Calculated properties

Crystal & Space group & Case & Method & Result \\
\hline
Na2S3 & Cmc2_1, No. 36 & at the lattice parameters of Na2Se3 & GGA-PBEsol & mean nearest-neighbor separation 2.462 angstrom; S-site bond distance averaged over the first neighbor shell 2.115 angstrom \\
V2S3Se & - & sheet, on the lattice of Mo2S3Se & GGA-PBEsol & mean nearest-neighbor separation 2.358 angstrom; thickness d from the bottommost to the topmost atom 3.136 angstrom; mean distance d_avg of the 6 nearest atoms from the V site 2.374 angstrom \\
hcp Pd & - & +4.5% shear, axes [1-100] and [0001] & GGA-PBEsol & mean nearest-neighbor separation 2.719 angstrom; shortest Pd–neighbor distance in the first coordination shell 2.719 angstrom; largest Pd–ligand distance in the first coordination shell 2.838 angstrom \\
WReSnSe6 & Cm, No. 8 & ε_biax = +2% in the (001) plane, all other strains zero & PBE+D3(BJ) & mean nearest-neighbor separation 2.589 angstrom; shortest W–neighbor distance in the first coordination shell 2.546 angstrom; largest W–ligand distance in the first coordination shell 2.636 angstrom \\
ordered Ta0.5Nb0.5C & Pmma, No. 51 & at the lattice parameters of TaNbN2 & GGA-PBEsol & mean nearest-neighbor separation 2.194 angstrom; mean distance d_avg of the 6 nearest atoms from the C site 2.195 angstrom \\
Zr4CN3 & R-3m & +2.4% biaxial strain in the (0001) plane, other dimensions held & GGA-PBEsol & mean nearest-neighbor separation 2.321 angstrom; shortest N–neighbor distance in the first coordination shell 2.316 angstrom; largest N–ligand distance in the first coordination shell 2.359 angstrom \\
BaBr2 & P-62m, No. 189 & at the lattice parameters of BaCl2 & GGA-PBEsol & mean nearest-neighbor separation 3.114 angstrom; Br-site bond distance averaged over the first neighbor shell 3.364 angstrom \\
PbCdSe2 & R-3m, No. 166 & ε_biax = +3% in the (0001) plane, all other strains zero & r²SCAN & mean nearest-neighbor separation 2.997 angstrom; shortest Se–neighbor distance in the first coordination shell 2.926 angstrom; largest Se–ligand distance in the first coordination shell 3.118 angstrom \\
MnZn & Pm-3m, No. 221 & at the lattice parameters of AgZn & GGA-PBE & mean nearest-neighbor separation 2.756 angstrom; mean distance d_avg of the 8 nearest atoms from the Mn site 2.756 angstrom \\
SnSi5C6 & Cm, No. 8 & ε_biax = +2.4% in the (001) plane, all other strains zero & GGA-PBEsol & mean nearest-neighbor separation 1.924 angstrom; shortest Si–neighbor distance in the first coordination shell 1.850 angstrom; largest Si–ligand distance in the first coordination shell 2.007 angstrom \\
SnSi3CGe3 & Pm & +3% biaxial strain in the (001) plane, other dimensions held & r²SCAN & mean nearest-neighbor separation 2.240 angstrom; shortest Sn–neighbor distance in the first coordination shell 2.280 angstrom; largest Sn–ligand distance in the first coordination shell 2.280 angstrom \\
ordered Sn0.5Ge0.5O2 & Pmn2_1, No. 31 & uniaxial [100] strain of +2%, laterally clamped & GGA-PBEsol & mean nearest-neighbor separation 1.950 angstrom; shortest Sn–neighbor distance in the first coordination shell 2.044 angstrom; largest Sn–ligand distance in the first coordination shell 2.088 angstrom \\
Ti3SiO8 & Cmmm, No. 65 & +2.4% shear, axes [010] and [100] & GGA-PBEsol & mean nearest-neighbor separation 1.858 angstrom; shortest O–neighbor distance in the first coordination shell 1.788 angstrom; largest O–ligand distance in the first coordination shell 1.978 angstrom \\
MgZrN2 & R-3m, No. 166 & at the lattice parameters of CdZrN2 & GGA-PBE & mean nearest-neighbor separation 2.327 angstrom; mean distance d_avg of the 6 nearest atoms from the Mg site 2.433 angstrom \\
ordered WSe1.5Te0.5 & - & nanosheet & GGA-PBE & mean nearest-neighbor separation 2.580 angstrom; thickness d from the bottommost to the topmost atom 3.572 angstrom; unit-cell edge length a 3.380 angstrom; unit-cell edge length b 5.841 angstrom; mean distance d_avg of the 6 nearest atoms from the W site 2.599 angstrom \\
BaTi2SnO6 & P4/mmm, No. 123 & at the lattice parameters of SrTi2SnO6 & r²SCAN & mean nearest-neighbor separation 2.111 angstrom; mean distance d_avg of the 12 nearest atoms from the Ba site 2.791 angstrom \\
TiO2 & P3_121, No. 152 & at the lattice parameters of GeO2 & GGA-PBEsol & mean nearest-neighbor separation 1.802 angstrom; mean distance d_avg of the 4 nearest atoms from the Ti site 1.805 angstrom \\
W2MoO9 & Cmmm, No. 65 & ε_biax = +2% in the (001) plane, all other strains zero & GGA-PBE & mean nearest-neighbor separation 1.931 angstrom; shortest W–neighbor distance in the first coordination shell 1.915 angstrom; largest W–ligand distance in the first coordination shell 1.951 angstrom \\
In2GaSe4 & - & sheet, +3% biaxial strain in its plane & GGA-PBEsol & mean nearest-neighbor separation 2.585 angstrom; thickness d from the bottommost to the topmost atom 9.886 angstrom; shortest Ga–neighbor distance in the first coordination shell 2.443 angstrom; largest Ga–ligand distance in the first coordination shell 2.557 angstrom \\
ZrCo6Ge6 & P6/mmm, No. 191 & ε_biax = +1.6% in the (11-20) plane, all other strains zero & DFT-LDA & mean nearest-neighbor separation 2.437 angstrom; shortest Co–neighbor distance in the first coordination shell 2.406 angstrom; largest Co–ligand distance in the first coordination shell 2.598 angstrom \\
NaAgCl2 & P-3m1, No. 164 & ε_biax = -2.25% in the (0001) plane, all other strains zero & GGA-PBEsol & mean nearest-neighbor separation 2.713 angstrom; shortest Cl–neighbor distance in the first coordination shell 2.695 angstrom; largest Cl–ligand distance in the first coordination shell 2.739 angstrom \\
ordered Ta0.25Nb0.75Bi & Pmm2, No. 25 & uniaxial [001] strain of +2%, laterally clamped & GGA-PBE & mean nearest-neighbor separation 2.905 angstrom; shortest Bi–neighbor distance in the first coordination shell 2.902 angstrom; largest Bi–ligand distance in the first coordination shell 2.913 angstrom \\
WHfS3Se & P3m1, No. 156 & at the lattice parameters of WTiS3Se & rev-vdW-DF2 & mean nearest-neighbor separation 2.480 angstrom; mean distance d_avg of the 6 nearest atoms from the Hf site 2.486 angstrom \\
Sc2MgCdAl2O8 & Pm & on the lattice of Sc2MgCdGa2O8 & GGA-PBEsol & mean nearest-neighbor separation 1.969 angstrom; mean distance d_avg of the 5 nearest atoms from the Al site 1.901 angstrom \\
PtS2 & - & nanosheet & GGA-PBEsol & mean nearest-neighbor separation 2.378 angstrom; thickness d from the bottommost to the topmost atom 2.441 angstrom; unit-cell edge length a 3.535 angstrom; mean distance d_avg of the 6 nearest atoms from the Pt site 2.378 angstrom \\
LiPtO6Cl & P312, No. 149 & at the lattice parameters of LiNiO6Cl & GGA-PBE & mean nearest-neighbor separation 1.787 angstrom; mean distance d_avg of the 6 nearest atoms from the Pt site 1.945 angstrom \\
ordered In0.5Ga0.5P0.5Sb0.5 & R3m, No. 160 & at the lattice parameters of InGaAsSb & GGA-PBE & mean nearest-neighbor separation 2.557 angstrom; mean distance d_avg of the 4 nearest atoms from the P site 2.609 angstrom \\
wurtzite AlP & P63mc & -3.6% biaxial strain in the (11-20) plane, other dimensions held & r²SCAN & mean nearest-neighbor separation 2.306 angstrom; shortest P–neighbor distance in the first coordination shell 2.306 angstrom; largest P–ligand distance in the first coordination shell 2.318 angstrom \\
ordered W0.75Mo0.25S2 & Imm2, No. 44 & ε_biax = -3% in the (010) plane, all other strains zero & PBE+D3(BJ) & mean nearest-neighbor separation 2.386 angstrom; shortest Mo–neighbor distance in the first coordination shell 2.382 angstrom; largest Mo–ligand distance in the first coordination shell 2.385 angstrom \\
Ta5NbC3 & Cm, No. 8 & ε_biax = -3% in the (100) plane, all other strains zero & r²SCAN & mean nearest-neighbor separation 2.144 angstrom; shortest C–neighbor distance in the first coordination shell 2.140 angstrom; largest C–ligand distance in the first coordination shell 2.188 angstrom \\
ordered Mg0.4Cd0.2Hg0.4Te & I-4m2, No. 119 & ε_biax = +3% in the (110) plane, all other strains zero & DFT-LDA & mean nearest-neighbor separation 2.831 angstrom; shortest Hg–neighbor distance in the first coordination shell 2.844 angstrom; largest Hg–ligand distance in the first coordination shell 2.847 angstrom \\
WMo2VTe8 & Pm, No. 6 & ε_biax = +2.4% in the (001) plane, all other strains zero & PBE+D3(BJ) & mean nearest-neighbor separation 2.727 angstrom; shortest Te–neighbor distance in the first coordination shell 2.666 angstrom; largest Te–ligand distance in the first coordination shell 2.858 angstrom \\